First-principles data

Th7Co4Ge2Si7 [P21/m]
functional: r2SCAN meta-GGA
bulk modulus: 116 GPa

Fe3B2 [P4/mbm]
functional: r2SCAN meta-GGA
bulk modulus: 235 GPa

Ag4TeO5 [C2/c]
functional: r2SCAN meta-GGA
bulk modulus: 66 GPa

tetragonal IrPt3Si2 (iridium platinum silicide) [P-4m2, tetragonal]
functional: DFT (PBEsol)
bulk modulus: 247 GPa

orthorhombic Mn2FeGe3 (manganese iron germanide) [Cmmm, orthorhombic]
functional: r2SCAN meta-GGA
bulk modulus: 128 GPa

monoclinic Na2Ge2O5 [P21/c, monoclinic]
functional: r2SCAN meta-GGA
bulk modulus: 42 GPa

tetragonal Ge3Si [P-4m2, tetragonal]
functional: r2SCAN meta-GGA
bulk modulus: 78 GPa

monoclinic TiNb2O7 (titanium niobium oxide) [C2/m, monoclinic]
functional: r²SCAN+U
bulk modulus: 171 GPa

orthorhombic TiNb3C4 (titanium niobium carbide) [Cmmm, orthorhombic]
functional: r2SCAN meta-GGA
bulk modulus: 300 GPa

AgMgIn2V3O12 [C2/c]
functional: DFT (PBEsol)
bulk modulus: 78 GPa

monoclinic CaYAlSiO6 [Pc, monoclinic]
functional: r2SCAN meta-GGA
bulk modulus: 219 GPa

tetragonal La4GeSe3 [I4/mmm, tetragonal]
functional: r2SCAN meta-GGA
bulk modulus: 68 GPa

trigonal Hf4Ti2TlPbB10 [P3m1, trigonal]
functional: r2SCAN meta-GGA
bulk modulus: 163 GPa

La2MoO6 [C2/c]
functional: r²SCAN+U
bulk modulus: 98 GPa

AgMg2ScTe4 [I-42m]
functional: r2SCAN meta-GGA
bulk modulus: 39 GPa

CaGa2Sb2 [R-3m]
functional: r2SCAN meta-GGA
bulk modulus: 48 GPa

Y2Se3 [Ia-3]
functional: r2SCAN meta-GGA
bulk modulus: 56 GPa

orthorhombic TlRh3O6 (thallium rhodium oxide) [Cmmm, orthorhombic]
functional: r2SCAN meta-GGA
bulk modulus: 209 GPa

tetragonal Mg14CdZnO16 (magnesium cadmium zinc oxide) [P4/mmm, tetragonal]
functional: r2SCAN meta-GGA
bulk modulus: 166 GPa

tetragonal CaGd2O3 (calcium gadolinium oxide) [I4/mmm, tetragonal]
functional: r2SCAN meta-GGA
bulk modulus: 138 GPa

corundum-type Ir2O3
functional: r2SCAN meta-GGA
bulk modulus: 266 GPa

TlAgI2 [I4/mcm]
functional: r2SCAN meta-GGA
bulk modulus: 21 GPa

orthorhombic Ni2Ir3Ge3 (nickel iridium germanide) [Pbam, orthorhombic]
functional: DFT (PBEsol)
bulk modulus: 193 GPa

La2EuO2 [I4/mmm]
functional: r2SCAN meta-GGA
bulk modulus: 31 GPa